DFT results

formula & space group & case & method & result \\
\hline
Co3Ni2Cu & P4mm & - & PET-OMat-S (machine-learned potential) & G_H 84.73 GPa; E_VRH 219.7 GPa; second-order elastic constant C11 325.7 GPa; second-order elastic constant C12 74.54 GPa; second-order elastic constant C13 145.8 GPa; second-order elastic constant C33 237.0 GPa \\
CaCdV2O7 & C2, monoclinic & - & r²SCAN & G_H 30.23 GPa; E_VRH 81.22 GPa; Poisson's ratio from the Hill-averaged bulk and shear moduli 0.343; longitudinal acoustic velocity (polycrystalline average) 5.738 km s⁻¹; polycrystalline transverse sound velocity 2.803 km s⁻¹ \\
Cu3InSnBi & R3, rhombohedral & - & PET-OMAD-S (machine-learned potential) & G_H 2.84 GPa; E_VRH 8.42 GPa; second-order elastic constant C11 77.46 GPa; second-order elastic constant C12 75.61 GPa; second-order elastic constant C13 68.05 GPa; second-order elastic constant C33 120.1 GPa \\
SrFeRhAs2 & F222, orthorhombic & F222-type ordering & PET-OMat-S (machine-learned potential) & G_H 32.51 GPa; E_VRH 84.37 GPa; largest normal-mode wavenumber at the simulation cell's Brillouin-zone center 298.9 cm⁻¹; energy relative to the I-4m2 ordering -24.04 meV per atom; Poisson's ratio from the Hill-averaged bulk and shear moduli 0.298; longitudinal acoustic velocity (polycrystalline average) 4.080 km s⁻¹ \\
Ru2CoAl4 & P4/mmm, tetragonal & - & MACE-MPA-0 (machine-learned potential) & G_H 80.64 GPa; E_VRH 208.4 GPa; second-order elastic constant C11 291.8 GPa; second-order elastic constant C12 88.73 GPa; second-order elastic constant C13 116.1 GPa; second-order elastic constant C33 277.2 GPa \\
FeCoPdNi & P2/m, monoclinic & - & SevenNet-l3i5 (machine-learned potential) & G_H 65.95 GPa; E_VRH 177.7 GPa; Poisson's ratio from the Hill-averaged bulk and shear moduli 0.347; longitudinal acoustic velocity (polycrystalline average) 5.474 km s⁻¹; polycrystalline transverse sound velocity 2.647 km s⁻¹; Debye temperature (elastic) 383.2 K \\
lanthanum dititanate (La2Ti2O7) & C2/m, monoclinic & - & MACE-MPA-0 (machine-learned potential) & G_H 25.91 GPa; E_VRH 71.29 GPa; Poisson's ratio from the Hill-averaged bulk and shear moduli 0.376; longitudinal acoustic velocity (polycrystalline average) 5.485 km s⁻¹; polycrystalline transverse sound velocity 2.447 km s⁻¹; Debye temperature (elastic) 320.1 K \\
Cd8Cu & C2/m & - & PET-OMat-S (machine-learned potential) & G_H 10.91 GPa; E_VRH 30.06 GPa; Poisson's ratio from the Hill-averaged bulk and shear moduli 0.378; longitudinal acoustic velocity (polycrystalline average) 2.607 km s⁻¹; polycrystalline transverse sound velocity 1.154 km s⁻¹; Debye temperature (elastic) 139.1 K \\